{"compound": "monoclinic calcium pyroniobate (Ca₂Nb₂O₇)", "space_group": "C2/m", "system": "(110) slab, 10.9 Å film", "method": "HSE", "mean nearest-neighbour distance [Å]": 1.917, "height difference between the highest and lowest nuclei in the film [Å]": 9.962, "minimum nearest-neighbour distance [Å]": 1.807}
{"compound": "Ba2LaNbO6", "space_group": "C2/m", "system": "Te substituting for Nb, 1 in 4", "method": "revPBE0", "calculated largest eigenvalue gap in the neighborhood of the Fermi level [eV]": 2.635, "calculated HOMO-LUMO gap [eV]": 1.308, "total spin magnetic moment of the cell [μ_B]": 1, "max. atomic spin moment ms [μ_B]": 0.180}
{"compound": "rhombohedral CaRuGa₂ (112̄0)", "space_group": "R3̄m", "system": "4.2 Å film", "method": "r²SCAN", "mean nearest-neighbour distance [Å]": 2.565, "height difference between the highest and lowest nuclei in the film [Å]": 2.666, "minimum nearest-neighbour distance [Å]": 2.414}
{"compound": "cubic ScAgZnAl", "space_group": "F4̄3m", "system": "Sn substituting for Al, 1 in 8", "method": "WC", "near-Fermi-level density of states (DOS, window half-width ≈ 0.4 eV) [states/eV per atom]": 0.349}
{"compound": "tetragonal HfTiAg₂ (110)", "space_group": "P4mm", "system": "7.1 Å film", "method": "r²SCAN+SOC", "WF [eV]": 4.29}
{"compound": "tetragonal LaRu₂P₂", "space_group": "I4/mmm", "method": "GGA-PBEsol", "near-Fermi-level density of states (DOS, window half-width ≈ 0.2 eV) [states/eV per atom]": 0.494}
{"compound": "tetragonal La₂Ni₃P₄", "space_group": "P4̄m2", "system": "Co substituting for Ni (site 3 of 3), 1 in 12", "method": "DFT-LDA", "near-Fermi-level density of states (DOS, window half-width ≈ 0.4 eV) [states/eV per atom]": 0.455}
{"compound": "rhombohedral FePtNi₅", "space_group": "R3m", "system": "Co substituting for Ni (site 3 of 5), 20% Co", "method": "GGA-PBEsol", "lattice parameter a [Å]": 2.551, "unit-cell parameter c [Å]": 42.65, "mean distance between the dopant and its 12 nearest neighbours [Å]": 2.540, "relative change in mean atomic volume [%]": 0.078}